KSc₈Co₆Te₂ in P4/mmm, #123 | r2SCAN (remark: the magnetic order is undecided) | net magnetic moment: 0.11 μB per atom
Nb₃Co₂Au₃ in P4mm, #99 | r2SCAN (remark: the magnetic order is undecided) | net magnetic moment: 0.39 μB per atom